DFT results

* Cu$_{3}$TaSe$_{2}$S$_{2}$ [Cmm2, #35]: DFT (PBEsol) theoretical energy band gap 1.65 eV